W4Si3C (No. 42) was studied in LDA (remark: doubtful: it includes the strain energy of another functional's geometry), where its mixing enthalpy with respect to P-6m2 WC and P-6m2 WSi equals 266.1 meV atom⁻¹. W2SiC (No. 44) was studied in LDA (remark: doubtful: it includes the strain energy of another functional's geometry), where its mixing enthalpy with respect to P-6m2 WC and P-6m2 WSi equals 405.6 meV atom⁻¹.